DFT results

At the r²SCAN with HSE06 band edges level, Si vacancy in BaSi6N8 [Imm2] (site 4d at 0 0.37 0.48) shows a no. of unpaired electrons for defect charge +4 of 0.00, a no. of unpaired electrons for defect charge +2 of 0.00, a no. of unpaired electrons for defect charge +1 of 1, a no. of unpaired electrons for defect charge 0 of 0.00, a no. of unpaired electrons for defect charge -1 of 1 and a no. of unpaired electrons for defect charge -2 of 0.00.

According to r²SCAN with HSE06 band edges, an O vacancy defect (VO) in K2NiF4-type Ba2SnO4 (Wyck. 4e, frac. coords [0, 0, 0.16]) (remark: further charges may be stable) has a no. of unpaired electrons for defect charge +2 of 0.00, a no. of unpaired electrons for defect charge +1 of 1 and a no. of unpaired electrons for defect charge 0 of 0.00.

According to r²SCAN with HSE06 band edges, Sc on Si's site in thortveitite (Sc2Si2O7) [C2/m] has a no. of unpaired electrons for defect charge +1 of 0.00, a no. of unpaired electrons for defect charge 0 of 1 and a no. of unpaired electrons for defect charge -1 of 0.00.

According to r²SCAN with HSE06 band edges, a N atom occupying an O lattice site (NO) in delafossite AgAlO2 [R-3m, rhombohedral] has a no. of unpaired electrons for defect charge 0 of 1 and a no. of unpaired electrons for defect charge -1 of 0.00.

According to r²SCAN with HSE06 band edges, N vacancy in β-Si3N4 [P63/m] (site 2c at 1/3 2/3 0.25) (remark: further charges may be stable) has a no. of unpaired electrons for defect charge +1 of 0.00, a no. of unpaired electrons for defect charge 0 of 1, a no. of unpaired electrons for defect charge -1 of 0.00, a no. of unpaired electrons for defect charge -2 of 1 and a no. of unpaired electrons for defect charge -3 of 0.00.

According to r²SCAN with HSE06 band edges, a native O interstitial (O_i) in low quartz (SiO2) has a no. of unpaired electrons for defect charge +1 of 1, a no. of unpaired electrons for defect charge 0 of 0.00, a no. of unpaired electrons for defect charge -1 of 1 and a no. of unpaired electrons for defect charge -2 of 0.00.

According to r²SCAN+rVV10 with HSE06 band edges, Sb on Te's site in AuAlTe2 [Ibam] has a no. of unpaired electrons for defect charge +1 of 0.00, a no. of unpaired electrons for defect charge 0 of 1 and a no. of unpaired electrons for defect charge -1 of 0.00.

According to r²SCAN+rVV10 with HSE06 band edges, Li on Sr's site in Sr4SeS3 [C2/m] (site 4i at 0.37 0 0.13) (remark: further charges may be stable) has a no. of unpaired electrons for defect charge 0 of 1 and a no. of unpaired electrons for defect charge -1 of 0.00.

According to r²SCAN with HSE06 band edges, an Al atom occupying a Zn lattice site (AlZn) in AgZn3InS5 [P1, triclinic] (1a site at (0.5, 0.94, 0.79)) (remark: further charges may be stable) has a no. of unpaired electrons for defect charge +1 of 0.00 and a no. of unpaired electrons for defect charge 0 of 1.

At the r²SCAN+rVV10 with HSE06 band edges level, a Li atom occupying a Sr lattice site (LiSr) in SrIn2Se4 [Fddd, orthorhombic] (Wyck. 16f, x/a = 0.12, y/b = 0.37, z/c = 0.12) (remark: further charges may be stable) shows a no. of unpaired electrons for defect charge 0 of 1 and a no. of unpaired electrons for defect charge -1 of 0.00.

At the r²SCAN with HSE06 band edges level, a P atom occupying a Si lattice site (PSi) in gamma-Mg2SiO4 shows a no. of unpaired electrons for defect charge +1 of 0.00, a no. of unpaired electrons for defect charge 0 of 1 and a no. of unpaired electrons for defect charge -1 of 0.00.

At the r²SCAN with HSE06 band edges level, an O atom occupying an As lattice site (OAs) in MgCdSi2As4 [I-4, tetragonal] shows a no. of unpaired electrons for defect charge +1 of 0.00, a no. of unpaired electrons for defect charge 0 of 1 and a no. of unpaired electrons for defect charge -1 of 0.00.

According to r²SCAN with HSE06 band edges, Ni on Pb's site in Pb2B2O5 [P1] (site 1a at 0.75 0.49 0.17) has a no. of unpaired electrons for defect charge 0 of 2 and a no. of unpaired electrons for defect charge -1 of 1.

According to r²SCAN+rVV10 with HSE06 band edges, an In atom occupying a Cd lattice site (InCd) in MgCdTe2 [R3m, rhombohedral] has a no. of unpaired electrons for defect charge +1 of 0.00, a no. of unpaired electrons for defect charge 0 of 1 and a no. of unpaired electrons for defect charge -1 of 0.00.

According to r²SCAN with HSE06 band edges, a Si-on-Zn antisite (SiZn) in Zn2Si2As3P [C2, monoclinic] has a no. of unpaired electrons for defect charge +2 of 0.00, a no. of unpaired electrons for defect charge +1 of 1 and a no. of unpaired electrons for defect charge 0 of 0.00.

According to r²SCAN with HSE06 band edges, interstitial Ag (Ag_i) in HfO2 [Pca2_1, orthorhombic] (remark: further charges may be stable) has a no. of unpaired electrons for defect charge +3 of 0.00, a no. of unpaired electrons for defect charge +2 of 1, a no. of unpaired electrons for defect charge +1 of 0.00 and a no. of unpaired electrons for defect charge -1 of 0.00.